First-principles data

compound  system  functional  remark  result
C interstitial at the asymmetric Σ27 (1 -4 1)/(-11 -4 5) grain boundary in fcc Ir (35.4° misorientation)  MLIP stability rank 47/148 (rank 1 most stable), solute coverage 1.06 atoms/nm²  DFT-PBEsol  not checked against measurements  segregation energy relative to the most stable bulk Ir site (negative = bound) -0.95 eV
Th diffusion along the coincidence interface of Ir(111) with TiN(001)  matched at 16:11 surface cells, rotated by 4.3°, TiN strained by 3.6% and 0.3%  RPBE  the same calculation in r2SCAN missed its lab check; an idealized interface  segregation energy relative to the most stable site in bulk Ir (negative = favourable) -1.79 eV